Task: estimate the PBEsol+SOC result for InBi (P4/nmm, tetragonal) (-1.2% uniaxial deformation along [001]) (remark: doubtful).
Answer: density of states within about 0.2 eV of the Fermi level 0.203 states/eV per atom

Q: What does GGA-PBE give for Pd$_3$Co$_5$Si$_8$ (Cm, monoclinic) (+2% uniaxial deformation along [100])?
A: The volume is 13.1 Å³/atom.

Task: estimate the r²SCAN result for HfNb$_3$Mo$_2$C$_3$ (P3m1, trigonal).
Answer: density of states within about 0.2 eV of the Fermi level 0.473 states/eV per atom

Q: What does SCAN give for MnFeNi$_6$ (P4/mmm, tetragonal)?
A: The density of states within about 0.2 eV of the Fermi level is 0.435 states/eV per atom, the spin polarisation near the Fermi level is -31.75 % and the largest spin moment on one atom is 3.696 μB.

Q: What does GGA-PBE give for In$_5$Al$_2$NAs$_6$ (Imm2, orthorhombic)?
A: The formation energy is -0.19 eV/atom.

Q: What does PBE+D3(BJ) give for Sn$_2$S$_3$Se (P3m1, trigonal)?
A: The mean electron effective mass is 0.34 m_e.

Q: What does MACE-MPA-0 (machine-learned potential) give for SnTiSi$_2$O$_8$ (Pmmm, orthorhombic)?
A: The formation energy is -2.48 eV/atom.

Task: estimate the r2SCAN+rVV10 result for GeBiSbTe4 (R-3m) (at 2 GPa).
Answer: mean electron effective mass 0.08 m_e